(210) orthorhombic MnNbP surface (space group Pnma); r²SCAN; electron work function: 4.29 eV
orthorhombic SrLiBS₃ (space group Pnma); HSE06; computed direct gap Eg^dir: 3.46 eV; computed Eg^SOC: 3.42 eV
monoclinic Sr₂MgP₂O₈ (space group P2₁/c), interstitial silver; r²SCAN; interstitial silver binding energy: -3.25 eV; ΔV_rel(Ag_i): 24.4 Å³; difference in total cell magnetic moment (with minus without one interstitial Ag atom): 1 μ_B
triclinic Li₂Mn₂P₃O₁₂ (space group P1̄); r2SCAN+U; modulus of rigidity: 48 GPa; modulus of elasticity in tension: 122 GPa
(110) tetragonal AuLuBa₂O₄ surface (space group P4/mmm); r²SCAN; ionization potential: 4.71 eV
(0001) trigonal Ge₂As₂Se₅ surface (space group P3̄m1); band alignment in G0W0 (on r2SCAN's bands); E_vac − E_VBM at the G0W0 level: 5.46 eV; E_vac − E_CBM (G_0W_0): 4.78 eV; G0W0 driving force for photocatalytic hydrogen evolution at pH 7: -0.76 eV; hole driving force for water oxidation (G0W0, pH 7): 0.20 eV; limiting driving force for water splitting at pH 7 on the most stable surface (G0W0): -0.76 eV
rhombohedral NbTa₃Li₄O₁₂ (space group R3), molybdenum dopant on a tantalum site; r2SCAN, against HSE06's band edges; depth of the donor charge transition level from the CBM: 1.52 eV; acceptor transition level relative to the valence band maximum: 3.83 eV; deepest defect transition level, from the nearer of the VBM and CBM: 1.52 eV
MgBeSn2As4 (space group I-4), Sb on Sn's site; the study of a defect (r2SCAN+rVV10, against HSE06's band edges); defect formation energy for a midgap Fermi level, minimized over the allowed atomic chemical potentials: 0.86 eV; formation energy of the defect on its preferred site (Fermi level at midgap, most favourable chemical potentials): 0.69 eV